DFT results

When a C atom (bonded to 2 H, C and Al; one of 2 alike) of intact adsorbed AlEt3 on clean NiAl(110) slab (coverage 1.08 per nm²) is calculated with r²SCAN ΔSCF on r²SCAN+rVV10 geometries (remark: not checked against measurements), the core-level C 1s binding-energy shift (relative to C bonded to 2 H, C and Al in gaseous AlEt3, after adding the adsorbate-free surface's work function) is -1.67 eV, the initial-state part of the C 1s shift (relative to C bonded to 2 H, C and Al in gaseous AlEt3, after adding the adsorbate-free surface's work function) is 0.43 eV and the final-state (screening) part of the C 1s shift (relative to C bonded to 2 H, C and Al in gaseous AlEt3, after adding the adsorbate-free surface's work function) is -2.10 eV.
When the gas-phase protolysis Nb(CH3)3Cl2 + HCl → Nb(CH3)2Cl3 + CH4 is calculated with ωB97X-D3(BJ), the S(products) − S(reactants) at 298 K and 1 bar is -8.9 J/(mol K) and the ΣZPE(products) − ΣZPE(reactants) is 12.6 kJ mol⁻¹.
When an Ir substitutional in diamond (C) (with the pure elements as reservoirs) is calculated with r²SCAN with HSE06 band edges (remark: not converged with the cell's size; not checked against measurements), the ΔH$_f$ (E$_F$ = E$_{VBM}$ + E$_g$/2) is 10.91 eV and the most stable charge state with the Fermi level at midgap is 1 e.
We ran HISS on a Ru dopant on a Hf site in monoclinic HfO$_2$ (net spin 2 μB at charge +2 and 3 μB at charge +1) (remark: the host itself traps this carrier about as well; this method missed its lab check) and found that its transition level ε(+2/+1) measured from the VBM is 0.54 eV and its transition level ε(+2/+1) measured down from the CBM is 6.04 eV.